Calculated properties

Mn<sub>2</sub>HfWO<sub>8</sub> (space group Cmmm) / r2SCAN / hole mass (harmonic mean over directions) 0.665 m_e / largest spin moment on one atom 3.725 μB
Cu<sub>2</sub>AlInO<sub>4</sub> (space group R-3m), lattice parameters set to Cu<sub>2</sub>InGaO<sub>4</sub> values / r2SCAN+D3(BJ)-ATM (remark: doubtful) / hole mass (harmonic mean over directions) 3.555 m_e
Li2Ba2AsBi (space group P-6m2) / LDA / hole mass (harmonic mean over directions) 0.218 m_e
CsSiS<sub>3</sub> (space group P-1) / PBEsol (remark: doubtful) / hole mass (harmonic mean over directions) 1.475 m_e
MoGaF<sub>6</sub> (space group Fm-3m) / PBEsol (remark: doubtful) / hole mass (harmonic mean over directions) 4.667 m_e
RbKC<sub>2</sub>O<sub>2</sub> (space group Cmcm), +1.5% uniaxial deformation along [010] / LDA (remark: doubtful) / hole mass (harmonic mean over directions) 2.605 m_e
InGa<sub>7</sub>Se<sub>5</sub>S<sub>3</sub> (space group P3m1), biaxially strained by -3% in the (0001) plane / rev-vdW-DF2 / hole mass (harmonic mean over directions) 0.358 m_e / energy relative to the unstrained cell 16.65 meV/atom / mean in-plane stress, positive in tension -3.737 GPa
Ag<sub>2</sub>AlGaSe<sub>4</sub> (space group I-4), biaxially strained by +1.6% in the (001) plane / PBEsol / hole mass (harmonic mean over directions) 0.221 m_e / energy relative to the unstrained cell 2.026 meV/atom / mean in-plane stress, positive in tension 0.845 GPa
C<sub>7</sub>H<sub>5</sub>AtO<sub>2</sub> (space group P2<sub>1</sub>) / r2SCAN+rVV10 (remark: doubtful) / hole mass (harmonic mean over directions) 1.577 m_e
InTaO4 (space group P1) / PBEsol (remark: doubtful) / hole mass (harmonic mean over directions) 6.106 m_e
BaAgPSe<sub>4</sub> (space group I-4), lattice parameters set to BaAgPS<sub>4</sub> values / r2SCAN (remark: doubtful: it relaxed to a cell whose proportions differ from the given one's by over 8%) / hole mass (harmonic mean over directions) 2.820 m_e / median energy of the optical transitions 5.168 eV
C<sub>34</sub>H<sub>20</sub>F<sub>4</sub>O<sub>2</sub> (space group P-1), under 4.5 GPa / HISS (remark: doubtful) / hole mass (harmonic mean over directions) 1.256 m_e
Zn<sub>2</sub>SeO (space group P-4m2) / HSE06 (remark: doubtful) / hole mass (harmonic mean over directions) 0.594 m_e
Al<sub>2</sub>PAs (space group Pmn2<sub>1</sub>), +1.2% uniaxial deformation along [010] / PBEsol+D3(BJ) / hole mass (harmonic mean over directions) 0.363 m_e
In<sub>4</sub>SiO<sub>8</sub> (space group C2/m), under 16 GPa / WC (remark: doubtful) / hole mass (harmonic mean over directions) 4.667 m_e
CsAsS<sub>3</sub> (space group Immm) / HSE06 (remark: doubtful) / hole mass (harmonic mean over directions) 1.463 m_e
dimorphite (As4S3) (space group Pnma), at 2 GPa / N12 / hole mass (harmonic mean over directions) 0.939 m_e
C<sub>6</sub>H<sub>5</sub>IN<sub>2</sub> (space group P-1) / rVV10 (remark: doubtful) / hole mass (harmonic mean over directions) 2.878 m_e
C<sub>18</sub>H<sub>16</sub>Cl<sub>2</sub>N<sub>4</sub>Pd (space group P-1), under 1 GPa / rVV10 (remark: doubtful) / hole mass (harmonic mean over directions) 4.518 m_e
CuPN2 (space group I-42d), -1.6% uniaxial strain along [001] / PBEsol / hole mass (harmonic mean over directions) 1.783 m_e / median energy of the optical transitions 7.358 eV / energy relative to the unstrained cell 1.660 meV/atom / uniaxial stress, positive in tension -3.369 GPa
SnTiO<sub>3</sub> (space group I4/m) / TPSS / hole mass (harmonic mean over directions) 0.750 m_e
Ca<sub>3</sub>YNP<sub>2</sub> (space group Immm), -0.75% uniaxial deformation along [001] / PBEsol / hole mass (harmonic mean over directions) 0.251 m_e / energy relative to the unstrained cell 0.568 meV/atom / uniaxial stress, positive in tension -1.048 GPa
Pb<sub>2</sub>SeTe (space group Cm) / r2SCAN-L / hole mass (harmonic mean over directions) 0.226 m_e / median energy of the optical transitions 2.688 eV
cubic perovskite cesium trifluorozincate / r2SCAN (remark: doubtful) / hole mass (harmonic mean over directions) 1.365 m_e
bismuth tungsten oxide (space group Aea2), biaxially strained by +2% in the (100) plane / vdW-DF3-opt1 (remark: doubtful) / hole mass (harmonic mean over directions) 3.811 m_e
Al<sub>3</sub>BAs<sub>3</sub>Sb (space group Amm2) / r2SCAN / hole mass (harmonic mean over directions) 0.239 m_e
Mg4CdHgS6 (space group P2/m) / PBEsol / hole mass (harmonic mean over directions) 0.596 m_e / shear modulus (Hill average) 32.69 GPa / Young's modulus (Hill average) 86.20 GPa / Poisson's ratio (Hill average) 0.319 / longitudinal speed of sound in a polycrystal 5.201 km/s
SnPbCd<sub>2</sub>Br<sub>4</sub>I<sub>4</sub> (space group P-1), biaxially strained by +1.5% in the (100) plane / LDA / hole mass (harmonic mean over directions) 1.294 m_e
CsNaPo (space group P4/nmm) / r2SCAN / hole mass (harmonic mean over directions) 0.846 m_e / median energy of the optical transitions 4.733 eV
NiAs-type MgTe (space group P63/mmc), +1.5% biaxial strain in the (0001) plane / TASK / hole mass (harmonic mean over directions) 0.381 m_e
AlBNP (space group C2/m), under 15 GPa / MN15-L / hole mass (harmonic mean over directions) 0.537 m_e
beta-plumbous oxide (space group Pbcm), -0.8% uniaxial deformation along [001] / LDA (remark: doubtful) / hole mass (harmonic mean over directions) 5.896 m_e